DFT results

ScGaAlN₃ (I4mm), -1% (001) biaxial strain / GGA-PBEsol / out-of-plane strain ε⊥ for the (001) orientation: 0.905 %
LaIrIn₅ (P4/mmm), +1.6% (001) biaxial strain / GGA-PBEsol / out-of-plane strain ε⊥ for the (001) orientation: -1.335 %
iridium oxide (IrO₂) (P4₂/mnm), -4.5% (001) biaxial strain / GGA-PBE / out-of-plane strain ε⊥ for the (001) orientation: 2.785 %
YCuOS (Pmm2), +2.4% biaxial strain in the (001) plane / GGA-PBEsol (remark: doubtful) / out-of-plane strain ε⊥ for the (001) orientation: -2.528 %
α-SnO (P4/nmm), +1% biaxial strain in the (001) plane / PBE+D3(BJ) / out-of-plane strain ε⊥ for the (001) orientation: -0.676 %
Pb₂ZrNbO₆ (P4mm), +1.2% (001) biaxial strain / r²SCAN / out-of-plane strain ε⊥ for the (001) orientation: -1.194 %
AuCu₃Sn₄ (C2/m), -2.25% (001) biaxial strain / GGA-PBEsol (remark: doubtful) / out-of-plane strain ε⊥ for the (001) orientation: 2.035 %
BaYCu2O5 (P4/mmm), -1.5% biaxial strain in the (001) plane / r²SCAN / out-of-plane strain ε⊥ for the (001) orientation: 1.464 %
MoSiC2 (P-4m2), +1% biaxial strain in the (001) plane / GGA-PBE / out-of-plane strain ε⊥ for the (001) orientation: -0.908 %
W₃MoO₁₂ (I4mm), +1% (001) biaxial strain / GGA-PBEsol / out-of-plane strain ε⊥ for the (001) orientation: -0.803 %
YCoGa₅ (P4/mmm), +4.5% (001) biaxial strain / GGA-PBE / out-of-plane strain ε⊥ for the (001) orientation: -2.536 %
Fe₃Co₂Ni (P4/mmm), -1.2% (001) biaxial strain / GGA-PBEsol / out-of-plane strain ε⊥ for the (001) orientation: 2.055 %
Cs₂LiInCl₆ (P4/mmm), +1.6% (001) biaxial strain / GGA-PBEsol / out-of-plane strain ε⊥ for the (001) orientation: -1.385 %
tetragonal PbTiO3 (P4mm), +1% biaxial strain in the (001) plane / GGA-PBE / out-of-plane strain ε⊥ for the (001) orientation: -2.228 %
L10 TiRh, +3.6% (001) biaxial strain / r²SCAN / out-of-plane strain ε⊥ for the (001) orientation: -5.743 %
Zr₃Ti₃In₂C₂ (P-4m2), +1.5% (001) biaxial strain / GGA-PBE / out-of-plane strain ε⊥ for the (001) orientation: -0.755 %